We ran PBEsol on In2Al3As2Sb3 (R3m) (remark: without LO-TO splitting) and found that its highest Γ-point phonon frequency is 347 cm-1.

When NiAs-type scandium monotelluride (+2% equibiaxial strain in (11-20), other strain components zero) is calculated with LDA (remark: without LO-TO splitting), the highest Γ-point phonon frequency is 219 cm-1.